V_O in a monoclinic-HfO2(010) stack between TiN(001) electrodes, 6.9 Å from the electrode's outer plane at interface 2, in the monoclinic HfO2, at a site bonded to 4 Hf, 9.4×10¹³ per cm² by r2SCAN meta-GGA (remark: one site in one model) => defect charge q for the Fermi level at that of the electrode 0.00 e, Bader electrons gained by the electrode from the defect -0.01, shortest distance between Hf atoms across the vacancy 3.28 Å